α-cristobalite SiO2(101) with 4.9 single silanols per nm², band of the wag of CH2 bonded to two C (mixed with the twist of CH2 bonded to two C; 4 modes per cell) at the reacting site after the step O-H* + Ir(EtCp)(cod) → O-Ir(cod)* + EtCpH (cod = 1,5-cyclooctadiene), 1.6 nm² cell / GGA-PBEsol (remark: such values missed their lab check in r2SCAN+rVV10; another conformer than in r2SCAN+rVV10; the product may have lower forms) / intensity-weighted mean harmonic frequency 1286 cm-1
Si(110) with adsorbed H covering the rest of the surface, band of the Si-H stretch of SiH bonded to three Si (4 modes per cell) at the reacting site after the step SnCl4(g) → SnCl3* + Cl* (at two bonded surface atoms (bare Si and bare Si)), slab model with a cell area of 1.3 nm² / GGA-PBEsol (remark: the product may have lower forms) / intensity-weighted mean harmonic frequency 2107 cm-1
clean Mo(110), band of the C-H stretch of CH3 bonded to C (the lower in wavenumber of 2 such; one mode per cell) at the reacting site after the step ZnEt2 → ZnEt* + Et*, slab model with a cell area of 1.1 nm² / GGA-PBEsol (remark: such values missed their lab check in r2SCAN+rVV10; the product may have lower forms) / harmonic frequency ω 2139 cm-1
ferroelectric orthorhombic HfO2, Zr-H pair (Zr_Hf–H_i), charge +1, C1 symmetry, local vibrational mode: the highest of 3, mainly a stretch of O-H / PBEsol at r2SCAN's lattice / harmonic frequency ω 3353 cm-1
cubic Y2O3 in Ia-3, Ge-Si pair (Ge_Y–Si_Y), charge 0, C1 symmetry, local vibrational mode: the highest of 4, mainly a stretch of O-Si / r²SCAN (remark: its lab check passed, but had no case like this) / harmonic frequency ω 852 cm-1 / harmonic vibrational frequency with silicon-30 substituted for the defect's silicon-28 atom 840 cm-1 / ω_harm (¹⁶O→¹⁸O, one O at 1.65 Å from defect Si) 830 cm-1
α-Al2O3, C-La pair (C_Al–La_Al), charge 0, C1 symmetry, local vibrational mode: the 2nd highest of 3 / RPBE at r2SCAN's lattice (remark: its lab check passed, but had no case like this) / harmonic frequency ω 1134 cm-1
wurtzite GaN in P63mc, P-vacancy pair (P_N–Va_N), charge -1, Cs symmetry, local vibrational mode: the highest of 3, mainly a stretch of Ga-P, in a phonon gap / r²SCAN (remark: its lab check passed, but had no case like this) / harmonic frequency ω 454 cm-1
β-Si3N4(0001) with 6.0 NH2 and 6.0 NH per nm², band of the antisymmetric N-H stretch of NH2 bonded to Si (one mode per cell) at the reacting site after the step N-H* + HfI4 → N-HfI3* + HI, 1.5 nm² cell / r2SCAN+rVV10 (remark: such values missed their lab check in r2SCAN+rVV10; the product may have lower forms) / harmonic frequency ω 3587 cm-1 / anharmonic wavenumber ν̃_anh (Morse approximation) 3429 cm-1 / vibrational wavenumber in the harmonic approximation with hydrogen exchanged for deuterium 2643 cm-1
clean Rh(111), band of the antisymmetric C-H stretch of CH3 bonded to three Rh (2 modes per cell) at the reacting site after the step InMe3 → InMe2* + Me*, slab model with a cell area of 1.0 nm² / r2SCAN+rVV10 (remark: such values missed their lab check in r2SCAN+rVV10; the product may have lower forms) / intensity-weighted mean harmonic frequency 2827 cm-1 / anharmonic wavenumber ν̃_anh (Morse approximation) 2679 cm-1 / vibrational wavenumber in the harmonic approximation with hydrogen exchanged for deuterium 2087 cm-1
bare Ru(0001), band of the symmetric C-H stretch of CH3 bonded to three Ru (one mode per cell) at the reacting site after the step GaMe3 → GaMe2* + Me*, 1.0 nm² cell / r2SCAN+rVV10 (remark: such values missed their lab check in r2SCAN+rVV10; the product may have lower forms) / harmonic frequency ω 2772 cm-1 / anharmonic wavenumber ν̃_anh (Morse approximation) 2629 cm-1 / vibrational wavenumber in the harmonic approximation with hydrogen exchanged for deuterium 1989 cm-1
amorphous InGaZnO4 surface model (OH coverage = 6.9 nm⁻²), band of the Ga-O stretch of OH bonded to Ga (one mode per cell) at the reacting site before the step O-H* + Si2Cl6 → O-Si(SiCl3)Cl2* + HCl (SiCl3 = trichlorosilyl), slab model with a cell area of 1.2 nm² / r2SCAN+rVV10 (remark: such values missed their lab check in r2SCAN+rVV10; one small patch, and a learned potential made the glass) / harmonic frequency ω 683 cm-1 / vibrational wavenumber in the harmonic approximation with hydrogen exchanged for deuterium 668 cm-1
4H-SiC in P63mc, Si on C's site next to a vacancy of C, 4H polytype, charge -1, C1 symmetry, local vibrational mode: the 2nd highest of 2, in a phonon gap / PBEsol at r2SCAN's lattice (remark: its lab check passed, but had no case like this) / harmonic frequency ω 633 cm-1
wurtzite ZnO in P63mc, Na on Zn's site next to Si on Zn's site, charge +1, C1 symmetry, local vibrational mode: the 2nd highest of 4 / PBEsol at r2SCAN's lattice (remark: its lab check passed, but had no case like this) / harmonic frequency ω 800 cm-1
H-saturated Ge(100)-2×1 (two H per dimer, one on each Ge), gain peak (mostly the umbrella of CH3 bonded to C) in the infrared difference spectrum (after less before, reacting groups only, field normal to the surface, 20 cm-1 line width) of the step Ge-H* + Hf(NEtMe)4 → Ge-NEtMe* + HfH(NEtMe)3, slab model with a cell area of 1.3 nm² / r2SCAN+rVV10 (remark: the product may have lower forms) / harmonic frequency ω 1384 cm-1